DFT results

compound  case  functional  remark  result
the gas-phase ion-pair formation e⁻ + ZnMe(iPr) → Zn(iPr)⁺ + CH3⁻ + e⁻  -  B2GP-PLYP-D3(BJ)//ωB97X-D3(BJ)  not checked against measurements  thermochemical threshold at 0 K 9.66 eV
C outdiffusion at Ir(211) (stepped surface)  C_sub → C_ads at 1.4 atoms nm⁻², minimum-energy sites, subsurface site taken within the first 2.15 Å  BEEF-vdW on rescaled rev-vdW-DF2 geometries  -  overall energy barrier without zero-point correction 0.06 eV